{"compound": "2H-AlN", "system": "Ni_Al, charge +1, spin 1, about C3v symmetry, nucleus: Ni with 4 N at 1.89 to 1.93 Å, part of the defect and with the most spin", "method": "hybrid DFT (HSE06)", "remark": "transition-metal guests' couplings missed their lab check; may be spin-contaminated; much of the isotropic part may be the PAW potential's error; the orbital term is left out, and may be large", "isotropic ⁶¹Ni hyperfine interaction [MHz]": 46.2}
{"compound": "bare GaAs(110)", "system": "etch step (*As)2(*AsH)GaBr → the surface without it + GaBr(g) (GaBr leaving; once the site has reacted with 1 HBr), 1.35 nm² cell", "method": "r²SCAN+rVV10", "dipole moment change Δμz per cell (z pointing out of the surface, after minus before the step, any volatile product removed) [e Å]": 0.22}
{"compound": "freestanding (100) film of cubic-phase CeO2 (fluorite, space group Fm-3m) with a thickness of 6 cation layers", "system": "equilibrium in-plane lattice, per-area values based on the as-cut area, adsorbate-free", "method": "r²SCAN+rVV10", "remark": "not checked against measurements", "mean cation–O bond length for 2-coordinate O at the surface [angstrom]": 2.14, "mean QTAIM charge of surface O with 2 nearest-neighbour cations [e]": -1.11, "mean cation–O bond length for 4-coordinate O at the surface [angstrom]": 2.36, "mean QTAIM charge of surface O with 4 nearest-neighbour cations [e]": -1.23}
{"compound": "ordered AlSb0.125As0.875", "space_group": "No. 216", "system": "Ca_Al, ordered alloy, 16e Wyckoff site, 4-fold As coordination, average bond length 2.48 Å, defect-favouring growth limit, μ_Ca = -2.23 eV and μ_Al = -0.54 eV referenced to the pure elements", "method": "r²SCAN with HSE06 band edges + a hydrogenic model with r²SCAN's band mass", "remark": "not checked against measurements", "defect formation energy ΔHD,q (q = 0, EF = EV) [eV]": 2.58}
{"compound": "dissociation of adsorbed CH3CHCH3 into adsorbed CH3CCH3 and H on Mo/Si-terminated tetragonal MoSi2(110)", "method": "harmonic transition-state theory on optB88-vdW//rev-vdW-DF2", "remark": "the same calculation in rev-vdW-DF2 missed its lab check on barriers", "lg(k_fwd/s⁻¹) at 200 °C": 6.4, "lg(k_fwd/s⁻¹) at 300 °C": 7.6, "lg(k_fwd/s⁻¹) at 400 °C": 8.4, "log10 of the reverse rate coefficient in s⁻¹ per surface site at 300 °C, for unit coverages of the reacting species": 7.3}
{"compound": "Hf-site Ga near the a-HfO2/a-InGaZn4O7 interface", "system": "distance to interface 1 = 1.0 Å, in a-HfO2, O coordination number 7", "method": "HISS", "remark": "one site in one model; a metastable level in HSE06; the glass itself may hold the carrier; the same calculation in HSE06 missed its lab check", "0/-1 CTL referenced to the VBM of amorphous InGaZn4O7 [eV]": 0.92}
{"compound": "Al(CH2CHCH2)(CH3)2* dissociation to Al(CH3)2* + CH2CHCH2* on NiAl(100)-Al", "method": "r²SCAN+rVV10//rev-vdW-DF2", "remark": "this method puts whole depositions too far uphill", "ΔE_rxn (species adsorbed separately) [eV]": -0.63}
{"compound": "pristine anatase TiO2(101)", "system": "surface O atom (bonded to 2 Ti, and to Si of the adsorbate; 0.3 Å above the adsorbate-free surface's top heavy atom) beside reacted SiCl4 (split into Cl3Si (on O and Ti) and Cl (on Ti)), surface coverage 0.86 nm⁻²", "method": "HSE06 ΔSCF on r²SCAN+rVV10 geometries", "remark": "its lab check passed, but had no case like this; other products may be lower", "O 1s BE (vs. E_vac of the adsorbate-free surface, one-point calibration to experiment) [eV]": 536.95, "O 1s core-level shift with respect to the substrate line [eV]": 1.30}
{"compound": "gaseous TeMe(NHtBu)⁻", "system": "doublet, anion of: (tert-butylamido)(methyl)tellurium", "method": "ωB97X-D3(BJ)", "zero-point vibrational energy [eV]": 4.692}
{"compound": "W", "space_group": "No. 229", "system": "free-standing (110) slab, 1.12 nm thick,, 5 layers of atoms, upper face decorated with ordered chlorine adatoms (7 nm⁻²), J ∥ [1-1-1], T = 300 K", "method": "RPBE on rescaled r²SCAN geometries", "remark": "not checked against measurements; the adsorbed atoms are so close that they probably repel and overlap", "width-normalized ballistic conductance at ΔEF = -0.2 eV [G₀/nm]": 12.8, "width-normalized ballistic conductance at ΔEF = -0.1 eV [G₀/nm]": 12.8, "width-normalized ballistic conductance at ΔEF = +0.1 eV [G₀/nm]": 12.5, "width-normalized ballistic conductance at ΔEF = +0.2 eV [G₀/nm]": 13.8}
{"compound": "reaction of MoO2(CH3O)Cl with CH3OH to form MoO2(CH3O)2 and HCl in the gas phase", "method": "transition-state theory with Eckart tunneling on PBE0-D3(BJ)//ωB97X-D3(BJ)", "remark": "the same calculation in ωB97M-V missed its lab check on rates", "log₁₀ of the second-order rate constant (cm³ molecule⁻¹ s⁻¹) in the infinite-pressure limit at 100 °C": -18.1, "log₁₀ of the second-order rate constant (cm³ molecule⁻¹ s⁻¹) in the infinite-pressure limit at 200 °C": -17.4, "log₁₀ of the second-order rate constant (cm³ molecule⁻¹ s⁻¹) in the infinite-pressure limit at 300 °C": -16.9, "log₁₀ of the second-order rate constant (cm³ molecule⁻¹ s⁻¹) in the infinite-pressure limit at 400 °C": -16.5}
{"compound": "In-Ga-O in the amorphous phase (In:Ga at. ratio 1:5)", "system": "O atom (bonded to 1 In and 2 Ga; 3.67 Å from the defect) at interstitial H (charge +1; as a hydroxyl; nearest metals Ga at 2.3 Å, Ga at 2.5 Å, Ga at 2.6 Å, Ga at 2.7 Å and Ga at 2.9 Å)", "method": "HSE06 on r²SCAN geometries", "remark": "such values missed their lab check; a learned potential made the glass; the sign means little, as η is near 1", "C_Q(¹⁷O) [MHz]": 5.88}